DFT results

1. titanium tantalum carbide Ti<sub>10</sub>Ta<sub>5</sub>C<sub>12</sub> (space group #157): DFT (r2SCAN) bulk modulus 250 GPa